Simulation summary

N12 predicts that Sc$_2$AlInO$_6$ (space group P2$_1$/c) has an atomic volume of 10.4 Å³/atom. HSE gives CuTi$_2$P$_3$ (space group P$\bar{4}$m2) a density of states within about 0.4 eV of the Fermi energy of 0.320 states/eV per atom. DFT-LDA gives SrP$_6$ (space group Fddd) (remark: doubtful: it includes the strain energy of another functional's geometry) a heat of formation of -0.20 eV per atom. r²SCAN gives Cd$_3$Zn$_2$Se$_2$Te$_3$ (space group Imm2) (+2% biaxial strain in the (010) plane) (remark: without LO-TO splitting) a highest optical phonon frequency at Γ of 193 cm-1. HSE predicts that LuRuIn$_5$ (space group P4/mmm) (on the lattice of LaRuIn5) has a calculated bandgap energy of 0.00 eV. HSE gives ZnY$_3$N (space group Pmmm) a calculated bandgap energy of 0.00 eV. r²SCAN predicts that gamma-triphosphorus pentanitride (-3% uniaxial strain along [100], other dimensions held) has an average nearest-neighbor distance ⟨d$_{NN}$⟩ of 1.657 Å, a minimum first-shell distance around N of 1.555 Å and a maximum distance from N to its first-shell neighbors of 1.715 Å. HSE predicts that SnSi$_4$O$_9$ (space group C2) (remark: doubtful) has an effective mass of electrons of 1.40 m0. r²SCAN+rVV10 predicts that CsAuAlF$_6$ (space group C2) has a heat of formation of -2.67 eV per atom. CHGNet 0.3.0 (machine-learned potential) predicts that Ga3AlN4 (space group I-42m) (-1.5% uniaxial strain along [001]) has a ΔE vs. the undeformed cell of 0.628 meV atom⁻¹ and an applied uniaxial stress (σ > 0 for tension) of -1.361 GPa. HISS+SOC gives SrSnP$_2$O$_8$ (space group P$\bar{3}$) an elastic stiffness coefficient c$_{13}$ of 37.47 GPa, an elastic stiffness coefficient c$_{33}$ of 78.89 GPa, an elastic stiffness coefficient c$_{44}$ of 28.87 GPa, a Poisson's ratio (Hill) of 0.234, a polycrystalline P-wave velocity of 4.734 km s⁻¹ and a polycrystalline transverse sound velocity of 2.792 km s⁻¹. r²SCAN predicts that RhAsTe (space group P2$_1$3) (on the lattice of RhAsSe) (remark: doubtful) has a total (electronic + ionic) dielectric constant of 24.4. r²SCAN predicts that VAsP (space group C2/m) (on the lattice of NbAsP) has an average nearest-neighbor distance ⟨d$_{NN}$⟩ of 2.544 Å and a ⟨d⟩ from the V site to its 9 NNs of 2.654 Å. GGA-PBEsol predicts that Fr$_2$BaSrF$_6$ (space group Fm$\bar{3}$m) (-2% biaxial strain in the (111) plane) (remark: doubtful: the cell may not be fully relaxed; without LO-TO splitting) has a highest optical phonon frequency at Γ of 437 cm-1. As measured, unstrained ZnTe (cubic, F-43m) has a band gap of 2.26 eV (300 K). r²SCAN+D3(BJ)-ATM gives ZnTe (zinc telluride) (space group F$\bar{4}$3m) (+3% shear strain between [001] and [110]) a calculated E$_g$^dir of 1.750 eV. GGA-PBEsol gives Rh2AuZn3 (space group Cmmm) an elastic-constant Debye temperature T$_D$ of 338.7 K. r²SCAN+rVV10 gives InScSeTe2 (space group R-3m) (on the lattice of BiScSeTe2) a calculated bandgap energy of 0.53 eV. HSE predicts that CaIn$_4$Bi$_2$ (space group C2/m) has an atomic volume of 28.4 Å³/atom. GGA-PBEsol predicts that SiC$_2$N$_4$ (space group Pn$\bar{3}$m) has an atomic volume of 21.2 Å³/atom. AM05 predicts that MgIn$_2$GeN$_4$ (space group I$\bar{4}$) has a heat of formation of -0.34 eV per atom. AM05 gives Ge$_2$Sn (space group Imm2) a density of states within about 0.2 eV of the Fermi energy of 0.045 states/eV per atom. HISS+SOC gives BaAgZnAs$_2$ (space group I$\bar{4}$m2) a density of states within about 0.2 eV of the Fermi energy of 0.340 states/eV per atom. GGA-PBEsol gives Li$_7$TaO$_6$ (space group R3) a heat of formation of -2.24 eV per atom. SevenNet-0 (machine-learned potential) predicts that MnNi$_7$ (space group Fm$\bar{3}$m) (remark: without LO-TO splitting) has a highest optical phonon frequency at Γ of 316 cm-1.